DFT results

With HSE06 with spin-orbit coupling where it matters, at 300 K, we obtain for ZnSiAsP (space group I2_12_12_1) a density-of-states mass of the holes in HSE06 of 0.48 mₑ.
Calculations on ZnAlAsSe (space group R3m) with HSE06 with spin-orbit coupling where it matters, at 300 K yield a density-of-states mass of the holes in HSE06 of 0.53 mₑ.
Calculations on GeP2S6 (space group R3) with HSE06 with spin-orbit coupling where it matters, at 300 K yield a density-of-states mass of the holes in HSE06 of 8.53 mₑ.
With HSE06 with spin-orbit coupling where it matters, at 300 K, we obtain for the strontium gold tantalum oxide Sr2AuTaO6 (space group P2_1/m) a density-of-states mass of the holes in HSE06 of 10.78 mₑ.
Calculations on defect chalcopyrite HgAl2S4 with HSE06 with spin-orbit coupling where it matters, at 300 K yield a density-of-states mass of the holes in HSE06 of 5.73 mₑ.
Calculations on boric oxide-II with HSE06 with spin-orbit coupling where it matters, at 300 K yield a density-of-states mass of the holes in HSE06 of 6.45 mₑ.
Calculations on chalcopyrite ZnSiP2 (space group I-42d) with HSE06 with spin-orbit coupling where it matters, at 300 K yield a density-of-states mass of the holes in HSE06 of 0.51 mₑ.
Calculations on Tl2SnP2S6 (space group P-3m1) with HSE06 with spin-orbit coupling where it matters, at 300 K yield a density-of-states mass of the holes in HSE06 of 2.06 mₑ and a density-of-states mass of the electrons in HSE06 of 0.29 mₑ.
Calculations on the thallium indium sulfide TlIn5S8 (space group Cm) with HSE06 with spin-orbit coupling where it matters, at 300 K yield a density-of-states mass of the holes in HSE06 of 3.17 mₑ.
With HSE06 with spin-orbit coupling where it matters, at 300 K, we obtain for the cadmium zinc sulfide Cd4ZnS5 (space group R3m) a density-of-states mass of the holes in HSE06 of 1.20 mₑ.
With HSE06 with spin-orbit coupling where it matters, at 300 K, we obtain for 10H-ZnS (space group P63mc) a density-of-states mass of the holes in HSE06 of 1.40 mₑ.
Calculations on o-silicon monophosphide with HSE06 with spin-orbit coupling where it matters, at 300 K yield a density-of-states mass of the holes in HSE06 of 1.64 mₑ.
Calculations on the silver rhodium sulfide AgRhS2 (space group P2_1/m) with HSE06 with spin-orbit coupling where it matters, at 300 K yield a density-of-states mass of the holes in HSE06 of 5.40 mₑ.
Calculations on AgInSeS (space group Cc) (carriers: holes) with HSE06 with spin-orbit coupling where it matters, at 300 K yield a density-of-states mass of the holes in HSE06 of 0.62 mₑ.
Calculations on the titanium oxide Ti8O13 (space group R-3) with HSE06 with spin-orbit coupling where it matters, at 300 K yield a density-of-states mass of the holes in HSE06 of 0.77 mₑ.
Calculations on the barium zirconium titanium oxide Ba4Zr3TiO12 (space group P4/mmm) (carriers: holes) with HSE06 with spin-orbit coupling where it matters, at 300 K yield a density-of-states mass of the holes in HSE06 of 7.69 mₑ.
Calculations on CuAl3As2Se2 (space group P-4m2) with HSE06 with spin-orbit coupling where it matters, at 300 K yield a density-of-states mass of the holes in HSE06 of 0.79 mₑ.
Calculations on RhSbS (space group P2_13) with HSE06 with spin-orbit coupling where it matters, at 300 K yield a density-of-states mass of the holes in HSE06 of 1.31 mₑ.
With HSE06 with spin-orbit coupling where it matters, at 300 K, we obtain for CuGaSeS (space group I212121) a density-of-states mass of the holes in HSE06 of 0.78 mₑ.
With HSE06 with spin-orbit coupling where it matters, at 300 K, we obtain for LiBS2 (lithium metathioborate) (space group I-42d) a density-of-states mass of the holes in HSE06 of 0.51 mₑ.
Calculations on Zn2TiON2 (space group P2_1) (carriers: holes) with HSE06 with spin-orbit coupling where it matters, at 300 K yield a density-of-states mass of the holes in HSE06 of 4.03 mₑ.
With HSE06 with spin-orbit coupling where it matters, at 300 K, we obtain for chalcopyrite AgAlSe2 (space group I-42d) a density-of-states mass of the holes in HSE06 of 1.06 mₑ.
With HSE06 with spin-orbit coupling where it matters, at 300 K, we obtain for Hg5Te4S (space group P3m1) a density-of-states mass of the holes in HSE06 of 0.35 mₑ.
Calculations on the strontium praseodymium indium selenide Sr2PrInSe5 (space group Cmc2_1) with HSE06 (remark: without spin-orbit coupling) yield a density-of-states mass of the holes in HSE06 of 2.42 mₑ, a density-of-states mass of the electrons in HSE06 of 0.27 mₑ, a complexity factor of the holes in HSE06 of 1.8, a hole mass in HSE06, in the lightest direction of 0.93 mₑ, a hole mass in HSE06, in the heaviest direction of 5.92 mₑ and a least vertical distance from the holes' band to the next, near its edge, in HSE06 of 0.00 eV.